Computed values

- first transition state in the aqueous cleavage of the Si-Si bond of SiH2(OH)-SiH2CH3 (a cluster model of carbon-doped silicon) by OH⁻, 3 further explicit waters, etchant at 1 mol/L, associative path; at this point: Si-O forms: ωB97M-V/SMD//B3LYP-D4 Si-Si Wiberg bond order (bond to the leaving group) 0.94, intrinsic atomic orbital charge on the central Si 0.85 e, intrinsic atomic orbital charge on the leaving Si 0.58 e, Si-O Wiberg bond order (forming bond) 0.12
- intermediate in the aqueous oxidation of the Si-Si bond of SiH(OSiH3)(SiH3)-SiH3 (a cluster model of silicon's native oxide) by peracetic acid, 3 further explicit waters, etchant at 1 mol/L, multistep oxidation; at this point: adduct: ωB97M-V/SMD//B3LYP-D4 Si-Si Wiberg bond order (bond to the leaving group) 0.96, intrinsic atomic orbital charge on the central Si 0.69 e, intrinsic atomic orbital charge on the leaving Si 0.36 e
- third transition state in the aqueous oxidation of the Si-Si bond of SiH2(OH)-Si(SiH3)(GeH3)2 (a cluster model of SiGe) by H2O2, 3 further explicit waters, etchant at 1 mol/L, multistep oxidation; at this point: Si-O forms, Si-Si breaks, O-O breaks and H transfer: ωB97M-V/SMD//B3LYP-D4 Si-Si Wiberg bond order (bond to the leaving group) 0.69, intrinsic atomic orbital charge on the central Si 1.01 e, intrinsic atomic orbital charge on the leaving Si -0.12 e
- first intermediate in the aqueous cleavage of the Si-Si bond of Si(SiH3)2(OH)-SiH3 (a cluster model of silicon) by F⁻, 6 further explicit waters, etchant at 1 mol/L, associative path; at this point: adduct: ωB97M-V/SMD//B3LYP-D4 Si-Si Wiberg bond order (bond to the leaving group) 0.80, intrinsic atomic orbital charge on the central Si 0.74 e, intrinsic atomic orbital charge on the leaving Si 0.15 e, Si-F Wiberg bond order (new bond) 0.33
- intermediate in the aqueous cleavage of the Si-Si bond of Si(SiH3)(PH2)(OH)-SiH3 (a cluster model of silicon with phosphorus) by water, 3 further explicit waters, in pure water, associative path; at this point: adduct: ωB97M-V/SMD//B3LYP-D4 Si-Si Wiberg bond order (bond to the leaving group) 0.76, intrinsic atomic orbital charge on the central Si 0.89 e, intrinsic atomic orbital charge on the leaving Si 0.13 e
- first transition state in the aqueous cleavage of the Si-Si bond of Si(OSiH3)(SiH3)2-SiH3 (a cluster model of silicon under its native oxide) by F⁻, 3 further explicit waters, etchant at 1 mol/L, associative path; at this point: Si-F forms: ωB97M-V/SMD//B3LYP-D4 Si-Si Wiberg bond order (bond to the leaving group) 0.95, intrinsic atomic orbital charge on the central Si 0.60 e, intrinsic atomic orbital charge on the leaving Si 0.36 e, Si-F Wiberg bond order (forming bond) 0.16
- transition state in the aqueous cleavage of the Si-Si bond of SiH(SiH3)2-SiH3 (a cluster model of silicon) by HF, 3 further explicit waters, etchant at 1 mol/L, direct path with no adduct; at this point: Si-F forms, Si-Si breaks and 3 H transfers: ωB97M-V/SMD//B3LYP-D4 Si-Si Wiberg bond order (bond to the leaving group) 0.10, intrinsic atomic orbital charge on the central Si 0.69 e, intrinsic atomic orbital charge on the leaving Si -0.10 e, Si-F Wiberg bond order (forming bond) 0.56
- second transition state in the aqueous cleavage of the Si-Si bond of SiH2(OH)-SiH2CH3 (a cluster model of carbon-doped silicon) by HF, 3 further explicit waters, etchant at 1 mol/L, associative path; at this point: Si-Si breaks and H transfer: ωB97M-V/SMD//B3LYP-D4 Si-Si Wiberg bond order (bond to the leaving group) 0.31, intrinsic atomic orbital charge on the central Si 1.32 e, intrinsic atomic orbital charge on the leaving Si 0.12 e
- intermediate in the aqueous oxidation of the Si-Si bond of SiF3-Si(SiH3)3 (a cluster model of silicon) by peracetic acid, 3 further explicit waters, etchant at 1 mol/L, multistep oxidation; at this point: adduct: ωB97M-V/SMD//B3LYP-D4 Si-Si Wiberg bond order (bond to the leaving group) 0.82, intrinsic atomic orbital charge on the central Si 1.68 e, intrinsic atomic orbital charge on the leaving Si -0.26 e, Si-O Wiberg bond order (new bond) 0.55
- first transition state in the aqueous cleavage of the Si-Si bond of Si(OSiH3)(SiH3)2-SiH3 (a cluster model of silicon under its native oxide) by HF, 3 further explicit waters, etchant at 1 mol/L, associative path; at this point: Si-F forms and 2 H transfers: ωB97M-V/SMD//B3LYP-D4 Si-Si Wiberg bond order (bond to the leaving group) 0.95, intrinsic atomic orbital charge on the central Si 0.51 e, intrinsic atomic orbital charge on the leaving Si 0.38 e, Si-F Wiberg bond order (forming bond) 0.23
- the second transition state in the aqueous oxidation of the Si-Si bond of SiHF2-SiH3 (a cluster model of silicon) by HO2⁻, 3 further explicit waters, etchant at 1 mol/L, multistep oxidation; at this point: Si-O forms and Si-O breaks: ωB97M-V/SMD//B3LYP-D4 Si-Si Wiberg bond order (bond to the leaving group) 0.92, intrinsic atomic orbital charge on the central Si 1.29 e, intrinsic atomic orbital charge on the leaving Si 0.37 e
- the first transition state in the aqueous oxidation of the Si-Si bond of Si(OH)2F-SiH3 (a cluster model of silicon) by H2O2, 3 further explicit waters, etchant at 1 mol/L, multistep oxidation; at this point: Si-O forms and H transfer: ωB97M-V/SMD//B3LYP-D4 Si-Si Wiberg bond order (bond to the leaving group) 0.89, intrinsic atomic orbital charge on the central Si 1.54 e, intrinsic atomic orbital charge on the leaving Si 0.30 e, Si-O Wiberg bond order (forming bond) 0.35